Relaxed structures from a DFT study of Pt on C's site in C (Fd-3m)

They can include metastable forms, forms that only their symmetry keeps from distorting, and reference structures, such as a clean host or a free molecule. Many lattices were held, and may come from another functional. Learned potentials proposed many of the starting structures, and made any amorphous part.

A supercell with the defect (215 C and 1 Pt atoms, charge -2), relaxed in HSE06:
216
Lattice="0 0 10.6793 0 -10.6793 0 10.6793 0 0" pbc="T T T"
C 4.182 -6.845 0.275
C 2.048 -4.722 0.274
C 0.437 -10.242 0.443
C 4.007 -10.237 0.442
C 7.573 -10.243 0.444
C 2.218 -8.467 0.446
C 5.824 -8.493 0.445
C 9.337 -8.463 0.443
C 0.43 -6.682 0.445
C 7.569 -6.677 0.442
C 5.801 -4.887 0.445
C 9.341 -4.893 0.442
C 0.406 -3.076 0.444
C 4.012 -3.102 0.446
C 7.573 -3.107 0.443
C 2.224 -1.332 0.442
C 5.793 -1.328 0.443
C 9.336 -1.326 0.445
C 6.695 -9.365 1.332
C 10.2 -9.379 1.337
C 3.112 -9.35 1.334
C 4.938 -7.605 1.31
C 8.453 -7.568 1.334
C 6.682 -5.782 1.333
C 10.227 -5.788 1.333
C 1.292 -3.964 1.309
C 8.456 -4.002 1.334
C 3.118 -2.22 1.333
C 6.709 -2.191 1.336
C 10.214 -2.205 1.332
C 1.332 -0.447 1.334
C 4.898 -0.443 1.334
C 8.454 -0.445 1.335
C 1.261 -7.637 1.358
Pt 3.113 -5.784 1.436
C 4.969 -3.933 1.357
C 2.221 -10.24 2.227
C 5.79 -10.237 2.226
C 9.329 -10.25 2.224
C 0.383 -8.516 2.219
C 4.002 -8.464 2.223
C 7.568 -8.46 2.226
C 5.798 -6.672 2.223
C 9.338 -6.679 2.227
C 0.432 -4.898 2.223
C 7.571 -4.891 2.227
C 2.228 -3.105 2.222
C 5.847 -3.054 2.218
C 9.341 -3.109 2.226
C 0.44 -1.333 2.226
C 4.009 -1.329 2.226
C 7.579 -1.32 2.224
C 1.974 -6.921 2.403
C 4.256 -4.65 2.401
C 1.321 -9.366 3.121
C 8.45 -9.35 3.118
C 4.892 -9.347 3.113
C 3.078 -7.616 3.147
C 6.678 -7.563 3.113
C 10.212 -7.579 3.122
C 1.28 -5.821 3.149
C 8.455 -5.785 3.118
C 4.95 -5.749 3.148
C 3.152 -3.954 3.146
C 6.697 -3.991 3.121
C 10.231 -4.007 3.113
C 1.337 -2.223 3.113
C 4.909 -2.204 3.121
C 8.458 -2.22 3.118
C 3.115 -0.445 3.117
C 6.679 -0.441 3.118
C 10.23 -0.45 3.118
C 0.439 -10.245 4.01
C 4.005 -10.238 4.01
C 7.563 -10.233 4.007
C 2.221 -8.499 4.045
C 5.783 -8.452 4.002
C 9.334 -8.461 4.01
C 0.399 -6.678 4.046
C 4.001 -6.67 3.999
C 7.569 -6.675 4.011
C 2.229 -4.9 3.999
C 5.831 -4.892 4.045
C 9.341 -4.895 4.011
C 0.447 -3.117 4.002
C 4.009 -3.071 4.044
C 7.575 -3.109 4.01
C 2.225 -1.332 4.01
C 5.79 -1.325 4.01
C 9.346 -1.336 4.007
C 3.11 -9.367 4.917
C 6.673 -9.343 4.894
C 10.232 -9.348 4.898
C 1.326 -7.574 4.909
C 4.891 -7.561 4.891
C 8.451 -7.568 4.9
C 3.115 -5.785 4.89
C 6.698 -5.781 4.918
C 10.211 -5.789 4.918
C 1.339 -4.009 4.891
C 4.904 -3.996 4.909
C 8.458 -4.002 4.899
C 3.12 -2.203 4.917
C 6.678 -2.222 4.897
C 10.236 -2.227 4.894
C 1.332 -0.449 4.899
C 4.897 -0.442 4.899
C 8.455 -0.445 4.896
C 2.225 -10.245 5.796
C 5.785 -10.233 5.784
C 9.344 -10.236 5.786
C 0.441 -8.459 5.792
C 4.004 -8.458 5.786
C 7.563 -8.455 5.785
C 2.223 -6.677 5.785
C 5.788 -6.674 5.786
C 9.334 -6.675 5.796
C 0.442 -4.895 5.786
C 4.007 -4.893 5.785
C 7.575 -4.895 5.796
C 2.226 -3.112 5.786
C 5.789 -3.111 5.792
C 9.347 -3.114 5.785
C 0.445 -1.337 5.785
C 4.005 -1.325 5.795
C 7.566 -1.334 5.786
C 1.333 -9.348 6.678
C 4.897 -9.346 6.672
C 8.454 -9.345 6.675
C 3.115 -7.566 6.674
C 6.676 -7.567 6.672
C 10.232 -7.567 6.678
C 1.334 -5.785 6.674
C 4.896 -5.785 6.674
C 8.455 -5.785 6.677
C 3.115 -4.004 6.674
C 6.678 -4.002 6.678
C 10.233 -4.003 6.672
C 1.333 -2.224 6.672
C 4.897 -2.222 6.677
C 8.455 -2.224 6.674
C 3.115 -0.445 6.677
C 6.675 -0.445 6.674
C 10.234 -0.446 6.675
C 0.444 -10.234 7.565
C 4.005 -10.242 7.556
C 7.565 -10.235 7.563
C 2.225 -8.458 7.563
C 5.788 -8.458 7.558
C 9.345 -8.456 7.565
C 0.442 -6.675 7.562
C 4.007 -6.676 7.562
C 7.572 -6.675 7.555
C 2.224 -4.893 7.562
C 5.788 -4.894 7.562
C 9.337 -4.895 7.555
C 0.442 -3.112 7.558
C 4.006 -3.112 7.562
C 7.564 -3.114 7.565
C 2.225 -1.328 7.556
C 5.786 -1.335 7.565
C 9.344 -1.334 7.563
C 3.118 -9.363 8.436
C 4.902 -7.571 8.441
C 8.455 -7.567 8.45
C 6.694 -5.787 8.435
C 10.215 -5.782 8.435
C 1.328 -3.999 8.441
C 8.454 -4.002 8.45
C 3.112 -2.206 8.435
C 4.897 -0.446 8.45
C 6.676 -9.346 8.451
C 10.235 -9.344 8.455
C 1.337 -7.563 8.456
C 3.115 -5.785 8.454
C 4.893 -4.007 8.456
C 6.674 -2.225 8.454
C 10.233 -2.223 8.451
C 1.333 -0.444 8.45
C 8.455 -0.445 8.453
C 2.224 -10.239 9.339
C 5.789 -10.24 9.339
C 9.345 -10.234 9.343
C 0.445 -8.455 9.345
C 4.004 -8.49 9.31
C 7.571 -8.459 9.339
C 2.227 -6.672 9.344
C 5.822 -6.673 9.308
C 9.34 -6.676 9.338
C 0.408 -4.896 9.308
C 4.003 -4.897 9.344
C 7.57 -4.893 9.338
C 2.226 -3.079 9.309
C 5.785 -3.115 9.345
C 9.339 -3.111 9.339
C 0.441 -1.329 9.339
C 4.007 -1.33 9.338
C 7.564 -1.335 9.342
C 1.335 -9.35 10.234
C 4.903 -9.358 10.226
C 8.455 -9.349 10.23
C 3.139 -7.602 10.202
C 6.69 -7.572 10.226
C 10.228 -7.566 10.233
C 1.294 -5.761 10.2
C 4.936 -5.808 10.2
C 8.455 -5.785 10.23
C 3.091 -3.967 10.201
C 6.682 -4.004 10.233
C 10.22 -3.997 10.226
C 1.327 -2.211 10.226
C 4.895 -2.219 10.233
C 8.455 -2.221 10.23
C 3.115 -0.445 10.231
C 6.678 -0.445 10.23
C 10.231 -0.445 10.23
